Computed values

Formula  Symmetry  System  Theory  Remark  Result
ErPO4  I41/amd  -  HISS  -  magnetic moment per atom 0.50 Bohr magnetons per atom
Ni-Pd-Cu-Sn compound Ni3Pd2CuSn2  Pm  in the Ni3Au2CuSn2 lattice  HSE06  -  near-Fermi-level density of states (DOS, window half-width ≈ 0.2 eV) 0.424 states/eV per atom
Hf-Mn-Zn compound HfMn2Zn3  P4/mmm  -  r2SCAN  not the ground state  bulk modulus B0 97 GPa
cadmium lead telluride (Cd3PbTe4)  P-43m  -  HSE06  -  ΔHf -0.47 eV/atom
Pd4Cu5  Immm  -  PBEsol  -  atomic volume 12.9 A^3/atom
scandium indium sulfide (ScInS2)  P-3m1  -  SG4  -  bulk modulus B0 53 GPa
calcium lead copper oxide (CaPbCu4O6)  P21/m  -  r2SCAN  -  ΔHf -1.16 eV/atom
BrH4Sb  P4/nmm  -  r2SCAN+D3(BJ)  -  electron effective mass m* 0.47 m₀
strontium scandium fluoride (SrScF5)  Immm  -  r2SCAN  -  ΔHf -4.22 eV/atom
Ta-Ni-Zn compound TaNi2Zn3  P4/mmm  -  PBEsol  -  bulk modulus B0 167 GPa
body-centered cubic columbium  -  +0.8% (110) biaxial strain  r2SCAN  -  near-Fermi-level density of states (DOS, window half-width ≈ 0.2 eV) 1.482 states/eV per atom; average Fermi velocity 5.724 10⁵ m/s; E_strain 0.649 meV per atom; mean in-plane stress σ∥ (positive = tensile) 1.153 GPa
lanthanum zirconium selenide (La2Zr2Se7)  Fd-3m  -  HSE06  -  theoretical density 5.399 g/cm3; average nearest-neighbor distance 2.741 angstrom; length of lattice vector a 13.56 angstrom; mean first-shell distance at the Se site 2.734 angstrom
Mn3Ag2  I4/mmm  -  PET-OMat-S (machine-learned potential)  -  atomic volume 14.8 A^3/atom
samarium lithium oxide (SmLiO2)  R-3m  -  MACE-MPA-0 (machine-learned potential)  -  atomic volume 16.6 A^3/atom
niobium palladium silicide (Nb3Pd4Si4)  Immm  -  r2SCAN+SOC  -  atomic volume 15.3 A^3/atom
wurtzstannite copper zinc silicon selenide  -  +1% (010) biaxial strain  PBEsol  -  E_strain 1.633 meV per atom; mean in-plane stress σ∥ (positive = tensile) 1.258 GPa
Fe6AlGe  P-6m2  spins ferromagnetic  PBEsol  -  vt (polycrystal) 3.038 km s⁻¹; Debye temperature derived from elastic moduli 448.7 K
niobium carbide (Nb3C2)  P4/mbm  -  LDA  -  near-Fermi-level density of states (DOS, window half-width ≈ 0.2 eV) 0.458 states/eV per atom
vanadium molybdenum oxide (VMo2O8)  P-3m1  -  TASK  -  near-Fermi-level density of states (DOS, window half-width ≈ 0.4 eV) 0.223 states/eV per atom; spin polarization near the Fermi level 99.96 %; maximum atom-resolved spin moment 1.023 Bohr magnetons
AlGaS2Se  Cmc21  -  MACE-MPA-0+D3(BJ) (machine-learned potential)  -  arithmetic mean of the Voigt and Reuss shear moduli 24.11 GPa; Hill-averaged Young's modulus 60.56 GPa; VRH Poisson's ratio 0.256
Pt5S3Se6Te  P3m1  -  LDA  -  near-Fermi-level density of states (DOS, window half-width ≈ 0.4 eV) 0.289 states/eV per atom
HfZrTiTe6  Cm  +1% uniaxial strain along [010]  r2SCAN+D3(BJ)  -  length of lattice vector a 14.96 angstrom; lattice parameter b 3.946 angstrom; unit cell dimension c 9.514 angstrom; theoretical density 6.729 g/cm3; average nearest-neighbor distance 2.828 angstrom; shortest Zr nearest-neighbour distance 2.866 angstrom
MgMnRhPt  F-43m  -  HSE06  without LO-TO splitting  highest optical phonon frequency at Γ 302 cm⁻¹
silver tin antimonide (Ag5SnSb)  P4/mmm  -  r2SCAN  -  atomic volume 20.8 A^3/atom